Calculated properties

trigonal Nb₂WMoC₄ (P3m1, trigonal) by DFT-PBEsol => ρ(300 K) 28 μΩ·cm